formula	case	method	remark	carbon–carbon distance in the transition structure (bond being broken) [Å]	ν_imag of the transition state (magnitude, slab frozen) [1/cm]	total net Bader charge of the adsorbed species in the TS geometry [e]	change in forward activation energy on including zero-point energy [eV]
surface step CHCHC(ads) → CHC(ads) + CH(ads) on RuSi(110) (CsCl type, Ru/Si termination) with 14.4 preadsorbed Si per nm²	slab cell with a surface area of 0.97 nm²	rev-vdW-DF2	the barrier may be far too high, as the path may not begin at the reactant's lowest pose; the surface itself rearranges	2.23	539	-3.94	-0.09
cyclo[CH(O)CHCHCHCHCH]* → CHCHCHCHCHCHO* on Rh(100)	-	rev-vdW-DF2	-	1.97	373	-0.62	-0.07
the reaction CHCHCC* → C2H2* + C2* on Si/Ti-terminated C54-TiSi2(131) (axes a < b < c)	-	rev-vdW-DF2	-	2.10	289	-3.17	-0.14
surface reaction CH2CH* → CH2* + CH* on θ-phase CuAl2(101) (Al/Cu termination)	-	rev-vdW-DF2	the barrier may be too low, as DFT didn't follow the whole path	2.31	144	-2.10	-0.11
surface reaction CHCHCHC* → CHCHC* + CH* on tetragonal MoSi2(110) (Mo/Si termination)	-	rev-vdW-DF2	-	2.14	329	-3.15	-0.12